ordered InSe$_{0.5}$S$_{0.5}$ [P-3m1, #164], neutral V$_{S}$ defect, -1.5% biaxial (0001) strain, 32-atom supercell, elemental reference states; LDA (remark: doubtful: it includes the strain energy of another functional's geometry); ΔE$_{f}$: 2.72 eV
La3Si2 [P4/mbm], Lu substituting for La (4-fold site), 1 in 18; PBE; unit-cell parameter a: 7.874 Å; lattice constant c: 4.472 Å; ⟨d⟩ from the doped site to its 4 NNs: 3.134 Å; relative variation of the volume per atom: -1.002 %
W3MoO12 [P4mm], N substituting for O (site 5 of 6), 4.17% N; PBEsol (remark: doubtful: the moment doesn't fit the electron count, so bands are partly filled on this k-mesh); M$_{tot}$ per cell: 0.777 Bohr magnetons; largest atomic spin magnetic moment: 0.083 Bohr magnetons
CaF2-type NiSi$_{2}$ (111), film thickness 12.4 Å; LDA; electronic DOS in a window of about ±0.2 eV centered on the Fermi energy: 0.320 states/eV per atom
ordered Ga$_{0.4}$Al$_{0.6}$P$_{0.4}$As$_{0.6}$ (11-20) [R3m, #160], film thickness 4.0 Å; PBEsol; avg. NN distance r$_{NN}$: 2.348 Å; geometric slab thickness excluding atomic radii: 2.594 Å; shortest interatomic distance: 2.282 Å
anticotunnite Cs$_{2}$Se (001), film thickness 16.0 Å; PBEsol; calculated band gap: 1.71 eV
intermetallic YTaGa$_{6}$ (100) [I4mm, #107], film thickness 4.0 Å; PBE (remark: doubtful: the cells may differ in a second way, such as a distortion that only some of them made, so their differences needn't come from the stated change); electron work function: 3.82 eV
Sb4Se3Te3 [C2/m], sheet, 1 layer; SCAN (remark: doubtful: it includes the strain energy of another functional's geometry); formation energy per atom: -0.14 eV/atom
ordered Hf$_{0.5}$Ti$_{0.5}$SSe [Cm, #8], ultrathin sheet, 1L; LDA; electron work function: 5.74 eV
ordered BaGe$_{0.5}$Si$_{0.5}$, film with its surfaces parallel to the (010) planes, thickness ≈ 8 Å, indices referred to the ordered cell, As substituted for the outermost Si; PBEsol; electronic DOS in a window of about ±0.2 eV centered on the Fermi energy: 0.923 states/eV per atom
Ba$_{2}$Pd$_{7}$Hg$_{3}$O$_{14}$ (barium palladium mercury oxide) [C2/m, #12], Sn$_{Pd}$ defect (site 4 of 4), 1 of 7 replaced; SevenNet-l3i5 (machine-learned potential); ΔE$_{sub}$: -1.53 eV
ordered HgS$_{0.5}$Se$_{0.5}$ [P-4m2, #115], neutral V$_{S}$ defect, 32-atom simulation cell, with respect to the elemental phases; PET-OMAD-S (machine-learned potential); ΔE$_{f}$: 1.17 eV
intermetallic Pt$_{3}$Au [C2/c, #15]; EAM (force field); volume per atom: 16.2 Å3/atom
4H-SnS$_{2}$, ultrathin sheet, 3 layers thick; GLLB-SC; calculated direct gap E$_{g}$,dir: 2.710 eV; vs observed: bulk SnS2 (CdI2 type, P-3m1): smallest direct gap 2.88 eV (single crystal, forbidden direct transitions, optical absorption)
MgInAlO$_{4}$ (magnesium indium aluminum oxide) [Imma, #74], neutral V$_{O}$ defect (next to 2 Al, 1 In and 1 Mg), 28-atom simulation cell, with respect to the elemental phases; PBEsol; ΔE$_{f}$: 5.14 eV
intermetallic Hf$_{2}$Nb$_{3}$ [Fmmm, #69]; PET-MAD-S 1.6 (machine-learned potential); volume per atom: 19.6 Å3/atom
MgZnSnO4 [Pmc21]; PBE+D3(BJ); harmonic average of the effective mass of holes over crystal directions: 1.942 m₀
PdSi (palladium silicide) [Pmmn, #59], (001) face, film thickness 15.0 Å; PBEsol; calculated band gap: 0.00 eV; vs observed: bulk PdSi (B31, Pnma): band gap 0 eV (a metal, no gap)
In (001) [Cmce, #64], film thickness 12.6 Å; PBE; electron work function: 3.94 eV; vs observed: In (phase not stated): work function 4.12 eV (polycrystal or average over low-index faces)
ZrTiC2 [Pmmn], (010) surface, 9.1 Å film; MACE-MPA-0 (machine-learned potential); surface energy: 2.03 J/m²
SnSSe (110) [I4$_{1}$md, #109], film thickness 7.9 Å; r2SCAN; electron affinity χ: 5.01 eV
AgCu2Sn [Cmcm], (001) surface, 8.8 Å film; LDA; calculated band gap: 0.00 eV
GeSi$_{2}$N$_{4}$ (001) [P2$_{1}$/m, #11], film thickness 13.6 Å; HSE06@PBE; ionization potential: 8.04 eV
ordered TiSi$_{0.5}$Ge$_{0.5}$ [P-6m2, #187], As$_{Ge}$ defect, 25% As substitution; PBEsol; unit-cell parameter a: 3.499 Å; lattice constant c: 6.391 Å; ⟨d⟩ from the doped site to its 6 NNs: 2.577 Å; relative variation of the volume per atom: -0.002 %
ordered Sn$_{0.5}$Ge$_{0.5}$Se [Pmc2$_{1}$, #26], ultrathin sheet, 1L; rev-vdW-DF2; calculated direct gap E$_{g}$,dir: 1.191 eV
ordered W$_{0.5}$Mo$_{0.5}$N (11-20) [P3m1, #156], film thickness 7.2 Å; LDA; surface energy: 1.74 J/m²
CSi3 [P3m1]; PBEsol; unit-cell parameter a: 3.373 Å; lattice constant c: 5.905 Å; mass per unit volume: 2.748 g/cm³; avg. NN distance r$_{NN}$: 2.023 Å; shortest interatomic distance: 1.916 Å
4H-SiC (10-10), 10.7 Å thick hydrogen-passivated film; SCAN; electron affinity χ: 2.23 eV
ordered K$_{0.5}$Na$_{0.5}$I [R-3m, #166], neutral V$_{K}$ defect, 28-site supercell; LDA (remark: doubtful: the moment doesn't fit the electron count, so bands are partly filled on this k-mesh); M$_{tot}$ per cell: 0.657 Bohr magnetons; largest atomic spin magnetic moment: 0.041 Bohr magnetons
ordered Hf$_{0.5}$Zr$_{0.5}$GeO$_{4}$ [I-4m2, #119]; PBEsol (remark: doubtful: it includes the strain energy of another functional's geometry); formation energy per atom: -2.62 eV/atom
ordered Ge$_{0.5}$Sn$_{0.25}$Si$_{0.25}$O$_{2}$ [P1, #1]; RPBE; calculated band gap: 3.15 eV
ordered KI$_{0.5}$Br$_{0.25}$Cl$_{0.25}$ [I4/mmm, #139]; WC (remark: doubtful: it includes the strain energy of another functional's geometry); E$_{mix}$ (ref. K$_{4}$Br$_{3}$Cl and K$_{4}$I$_{3}$Cl, both Im-3m): 9.909 meV per atom